First-principles data

Task: estimate the RPBE on r2SCAN+rVV10 geometries result for the Mo/o-Hf₀.₅Zr₀.₅O₂/Mo stack in short circuit ((001)-oriented Pca2_1 film, (110)-oriented metal) (8 cation planes thick, ordered alloy, bcc Mo strained to fit the film, abrupt single-domain model, polarization counted from cubic fluorite, with 1/2 O removed for each outermost cation at its top interface, at the bottom electrode) (remark: the same calculation in r2SCAN+rVV10 missed its lab check; includes any change in the interface's bonding).
Answer: n-type SBH difference between polarization states (away from minus toward the electrode) -0.01 eV

Q: What does PBEsol with a finer k-mesh on r2SCAN+rVV10 geometries give for a shorted capacitor of wurtzite Al0.67Sc0.33N (0001) between Mo(110) electrodes (8 cation planes thick, ordered alloy with zigzag chains of the rarer cation, bcc Mo strained to fit the film, abrupt single-domain model, with Ru in place of the metal of the electrode's first plane at its top interface, at the bottom electrode) (remark: the same calculation in r2SCAN+rVV10 missed its lab check; an electrode reconstructed; includes any change in the interface's bonding)?
A: The n-type SBH difference between polarization states (away from minus toward the electrode) is -0.26 eV.

Q: What does PBEsol on r2SCAN+rVV10 geometries give for a short-circuited RuAl(110)/Hf₀.₅Zr₀.₅O₂(001)/RuAl(110) capacitor with a ferroelectric Pca2_1 film (8 cation planes thick, ordered alloy, CsCl-type RuAl strained to fit the film, abrupt single-domain model, polarization counted from cubic fluorite, with 1/2 O added and 1/2 H added for each outermost cation at its top interface, at the bottom electrode) (remark: the same calculation in r2SCAN+rVV10 missed its lab check; includes any change in the interface's bonding)?
A: The n-type SBH difference between polarization states (away from minus toward the electrode) is -0.09 eV.

Task: estimate the RPBE on r2SCAN+rVV10 geometries result for a short-circuited WSi₂(110)/ZrO₂(001)/WSi₂(110) capacitor with a ferroelectric Pca2_1 film (8 cation planes thick, tetragonal WSi2 strained to fit the film, abrupt single-domain model, polarization counted from cubic fluorite) (remark: the same calculation in r2SCAN+rVV10 missed its lab check; the electrode is strained by up to 7.2%; includes any change in the interface's bonding).
Answer: n-type SBH difference between polarization states (away from minus toward the electrode) -1.03 eV

Q: What does PBEsol with a finer k-mesh on r2SCAN+rVV10 geometries give for a shorted capacitor of wurtzite Al0.67Sc0.33N (0001) between Ru(0001) electrodes (8 cation planes thick, ordered alloy with zigzag chains of the rarer cation, hcp Ru strained to fit the film, abrupt single-domain model, with 1/3 N added for each outermost cation at its top interface, at the top electrode) (remark: the same calculation in r2SCAN+rVV10 missed its lab check; includes any change in the interface's bonding)?
A: The n-type SBH difference between polarization states (away from minus toward the electrode) is 0.05 eV.

Task: estimate the RPBE on r2SCAN+rVV10 geometries result for the short-circuited TiN(111)/Pca2_1-Hf₀.₅Zr₀.₅O₂(001)/TiN(111) heterostructure with each electrode terminated by its Ti plane (8 cation planes thick, ordered alloy, rock-salt TiN strained to fit the film, abrupt single-domain model, polarization counted from cubic fluorite, with 1/6 O added for each outermost cation at its top interface, at the top electrode) (remark: the same calculation in r2SCAN+rVV10 missed its lab check; sensitive to spin; includes any change in the interface's bonding).
Answer: n-type SBH difference between polarization states (away from minus toward the electrode) 0.12 eV

Q: What does LDA on r2SCAN+rVV10 geometries give for a short-circuited W(110)/wurtzite Al₀.₆₇Sc₀.₃₃N(0001)/W(110) capacitor (8 cation planes thick, ordered alloy with zigzag chains of the rarer cation, bcc W strained to fit the film, abrupt single-domain model, with 1/3 N added for each outermost cation at its top interface, at the bottom electrode) (remark: the same calculation in r2SCAN+rVV10 missed its lab check; includes any change in the interface's bonding)?
A: The n-type SBH difference between polarization states (away from minus toward the electrode) is -0.46 eV.

Q: What does r2SCAN+rVV10 give for a shorted capacitor of polar (Pca21) HfO2 (111) between Ru(0001) electrodes (6 cation planes thick, hcp Ru strained to fit the film, abrupt single-domain model, polarization counted from cubic fluorite, with 1/2 O added for each outermost cation at its top interface, at the bottom electrode) (remark: this method missed its lab check; includes any change in the interface's bonding)?
A: The n-type SBH difference between polarization states (away from minus toward the electrode) is -0.12 eV and the eff. screening length is -0.016 angstrom.

Task: estimate the RPBE on r2SCAN+rVV10 geometries result for a shorted capacitor of polar (Pca21) Hf0.5Zr0.5O2 (001) between O-ended RuO2(100) electrodes (8 cation planes thick, ordered alloy, rutile RuO2 strained to fit the film, abrupt single-domain model, polarization counted from cubic fluorite, with 1/2 O removed and 1/2 F added for each outermost cation at its top interface, at the top electrode) (remark: the same calculation in r2SCAN+rVV10 missed its lab check; an electrode reconstructed; sensitive to spin; includes any change in the interface's bonding).
Answer: n-type SBH difference between polarization states (away from minus toward the electrode) 0.85 eV

Task: estimate the RPBE on r2SCAN+rVV10 geometries result for a polar o-phase (Pca21) Hf₀.₅Zr₀.₅O₂ (001) layer between two grounded Ir (001) contacts (8-cation-plane slab with ordered cations, fcc Ir epitaxially strained to the slab, atomically abrupt contacts, no domain walls, zero of polarization at cubic fluorite) (remark: the same calculation in r2SCAN+rVV10 missed its lab check; the electrode is strained by up to 7.4%; an electrode reconstructed; includes any change in the interface's bonding).
Answer: n-type SBH difference between polarization states (away from minus toward the electrode) -0.80 eV

Task: estimate the RPBE on r2SCAN+rVV10 geometries result for a short-circuited HfN(111)/Al₀.₇₅Y₀.₂₅N(0001)/HfN(111) capacitor with a wurtzite film and N-terminated electrodes (8-cation-layer film, minority cations ordered in zigzag chains, NaCl-type HfN electrodes strained to the film's lattice, monodomain, sharp interfaces) (remark: the same calculation in r2SCAN+rVV10 missed its lab check; an electrode reconstructed; includes any change in the interface's bonding).
Answer: n-type SBH difference between polarization states (away from minus toward the electrode) 0.74 eV

Task: estimate the LDA on r2SCAN+rVV10 geometries result for a short-circuited W(111)/wurtzite Al₀.₈₆B₀.₁₄N(0001)/W(111) capacitor (t = 8 cation layers, ordered zigzag chains of minority cations, bcc W strained to film, monodomain, abrupt interfaces) (remark: the same calculation in r2SCAN+rVV10 missed its lab check; includes any change in the interface's bonding).
Answer: n-type SBH difference between polarization states (away from minus toward the electrode) 0.64 eV

Task: estimate the LDA on r2SCAN+rVV10 geometries result for a shorted capacitor of polar (Pca21) HfO2 (001) between N-ended VN(111) electrodes (8 cation planes thick, rock-salt VN strained to fit the film, abrupt single-domain model, polarization counted from cubic fluorite) (remark: the same calculation in r2SCAN+rVV10 missed its lab check; an electrode reconstructed; includes any change in the interface's bonding).
Answer: n-type SBH difference between polarization states (away from minus toward the electrode) -1.89 eV

Q: What does LDA on r2SCAN+rVV10 geometries give for a polar o-phase (Pca21) Hf₀.₅Zr₀.₅O₂ (111) layer between two grounded Pt (111) contacts (10-cation-plane slab with ordered cations, fcc Pt epitaxially strained to the slab, atomically abrupt contacts, no domain walls, zero of polarization at cubic fluorite) (remark: the same calculation in r2SCAN+rVV10 missed its lab check; an electrode reconstructed; includes any change in the interface's bonding)?
A: The n-type SBH difference between polarization states (away from minus toward the electrode) is 0.03 eV.

Task: estimate the LDA on r2SCAN+rVV10 geometries result for a shorted capacitor of polar (Pca21) Hf0.5Zr0.5O2 (111) between Ru(0001) electrodes (6 cation planes thick, ordered alloy, hcp Ru strained to fit the film, abrupt single-domain model, polarization counted from cubic fluorite, with Mo in place of all the outermost cations and 1 O added for each outermost cation at its top interface, at the top electrode) (remark: the same calculation in r2SCAN+rVV10 missed its lab check; rough, as the potential in the film isn't linear; includes any change in the interface's bonding).
Answer: n-type SBH difference between polarization states (away from minus toward the electrode) 0.18 eV

Q: What does TASK on r2SCAN+rVV10 geometries give for the short-circuited IrO₂(100)/Pca2_1-Hf₀.₅Zr₀.₅O₂(001)/IrO₂(100) heterostructure with each electrode terminated by its O plane (8 cation planes thick, ordered alloy, rutile IrO2 strained to fit the film, abrupt single-domain model, polarization counted from cubic fluorite, with 1/2 O removed and 1/2 F added for each outermost cation at its top interface, at the bottom electrode) (remark: the same calculation in r2SCAN+rVV10 missed its lab check; an electrode reconstructed; includes any change in the interface's bonding)?
A: The n-type SBH difference between polarization states (away from minus toward the electrode) is 2.24 eV.

Q: What does PBEsol with a finer k-mesh on r2SCAN+rVV10 geometries give for a shorted capacitor of polar (Pca21) Hf0.5Zr0.5O2 (001) between Zr(0001) electrodes (8 cation planes thick, ordered alloy, hcp Zr strained to fit the film, abrupt single-domain model, polarization counted from cubic fluorite) (remark: the same calculation in r2SCAN+rVV10 missed its lab check; the electrode is strained by up to 6.6%; an electrode reconstructed; includes any change in the interface's bonding)?
A: The n-type SBH difference between polarization states (away from minus toward the electrode) is -0.58 eV.

Task: estimate the PBEsol with a finer k-mesh on r2SCAN+rVV10 geometries result for wurtzite Al₀.₆₇Sc₀.₃₃N(0001) grown on Pt(111) and capped with W(110), under short-circuit conditions (8 cation planes thick, ordered alloy with zigzag chains of the rarer cation, fcc Pt and bcc W strained to fit the film, abrupt single-domain model, at the bottom electrode) (remark: the same calculation in r2SCAN+rVV10 missed its lab check; an electrode reconstructed; includes any change in the interface's bonding).
Answer: n-type SBH difference between polarization states (away from minus toward the electrode) -0.38 eV

Q: What does PBEsol with a finer k-mesh on r2SCAN+rVV10 geometries give for the Ru/o-ZrO₂/Ru stack in short circuit ((111)-oriented Pca2_1 film, (0001)-oriented metal) (6 cation planes thick, hcp Ru strained to fit the film, abrupt single-domain model, polarization counted from cubic fluorite, with 1/2 O removed and 1/2 N added for each outermost cation at its top interface, at the bottom electrode) (remark: the same calculation in r2SCAN+rVV10 missed its lab check; includes any change in the interface's bonding)?
A: The n-type SBH difference between polarization states (away from minus toward the electrode) is -0.23 eV.

Task: estimate the PBEsol with a finer k-mesh on r2SCAN+rVV10 geometries result for a NiAl(001)/PbZr₀.₅Ti₀.₅O₃(001)/NiAl(001) capacitor (P4mm film, Ni-terminated electrodes) under short-circuit boundary conditions (17 cation planes thick, ending in (Zr,Ti)O2, ordered alloy, CsCl-type NiAl strained to fit the film, abrupt single-domain model) (remark: the same calculation in r2SCAN+rVV10 missed its lab check; carriers spilled into the film in r2SCAN+rVV10, so barriers and fields reflect a pinned band edge, not the interface; includes any change in the interface's bonding).
Answer: n-type SBH difference between polarization states (away from minus toward the electrode) 1.26 eV

Task: estimate the LDA on r2SCAN+rVV10 geometries result for a shorted capacitor of polar (Pca21) HfO2 (001) between Ti-ended TiB2(0001) electrodes (8 cation planes thick, AlB2-type TiB2 strained to fit the film, abrupt single-domain model, polarization counted from cubic fluorite) (remark: the same calculation in r2SCAN+rVV10 missed its lab check; includes any change in the interface's bonding).
Answer: n-type SBH difference between polarization states (away from minus toward the electrode) 0.29 eV

Q: What does PBEsol with a finer k-mesh on r2SCAN+rVV10 geometries give for a shorted capacitor of wurtzite ZnO (0001) between RuAl(110) electrodes (8 cation planes thick, CsCl-type RuAl strained to fit the film, abrupt single-domain model) (remark: the same calculation in r2SCAN+rVV10 missed its lab check; the electrode is strained by up to 6.2%; an electrode reconstructed; carriers spilled into the film in r2SCAN+rVV10, so barriers and fields reflect a pinned band edge, not the interface; includes any change in the interface's bonding)?
A: The n-type SBH difference between polarization states (away from minus toward the electrode) is -1.00 eV.

Q: What does PBEsol on r2SCAN+rVV10 geometries give for a shorted capacitor of wurtzite Zn0.67Mg0.33O (0001) between Hf-ended HfN(111) electrodes (8 cation planes thick, ordered alloy with zigzag chains of the rarer cation, rock-salt HfN strained to fit the film, single domain) (remark: the same calculation in r2SCAN+rVV10 missed its lab check; an interface reacted; carriers spilled into the film in r2SCAN+rVV10, so barriers and fields reflect a pinned band edge, not the interface; includes any change in the interface's bonding)?
A: The n-type SBH difference between polarization states (away from minus toward the electrode) is 0.71 eV.

Task: estimate the RPBE on r2SCAN+rVV10 geometries result for a short-circuited LaNiO₃(001)/HfO₂(001)/LaNiO₃(001) capacitor with a polar Pca2_1 film and LaO-terminated electrodes (8 metal-cation planes, cubic perovskite LaNiO₃ coherently strained to the film, abrupt and single-domain, polarization relative to the cubic fluorite phase) (remark: the same calculation in r2SCAN+rVV10 missed its lab check; the electrode is strained by up to 6.6%; an electrode reconstructed; includes any change in the interface's bonding).
Answer: n-type SBH difference between polarization states (away from minus toward the electrode) 0.32 eV